DFT results

| Formula | System | Functional | Remark | Result |
|---|---|---|---|---|
| bare, unpassivated (110) NiAl | surface Ni atom (bonded to 6 Al and 4 Ni, and to Ta of the adsorbate; 0.1 Å below the adsorbate-free surface's top heavy atom) beside intact adsorbed TaF5, coverage 1.08 per nm² | r²SCAN ΔSCF on r²SCAN+rVV10 geometries | its lab check passed, but had no case like this | Ni 2p3/2 core-level binding energy (CLBE, Fermi-level reference, aligned to one measured peak) 853.39 eV; Ni 2p3/2 BE shift from the substrate signal 0.51 eV; initial-state contribution to the Ni 2p3/2 core-level shift relative to the substrate peak 0.48 eV; final-state component of the Ni 2p3/2 CLS (referenced to the substrate line) 0.03 eV |
| clean (010) face of orthorhombic NiSi (Pnma, shortest axis b) | surface Ni atom (bonded to 5 Si, and to 2 C of the adsorbate; 0.2 Å above the adsorbate-free surface's top heavy atom) beside reacted MgCp2 (split into C5H5Mg (on Ni) and C5H5 (on Ni and Si)), coverage 0.89 per nm² | RPBE ΔSCF on r²SCAN+rVV10 geometries | its lab check passed, but had no case like this; the thin slab distorts; the surface is metastable, as it has a lower form; its calibration, in a metal, may not carry over; other products may be lower | Ni 2p3/2 core-level binding energy (CLBE, Fermi-level reference, aligned to one measured peak) 852.80 eV |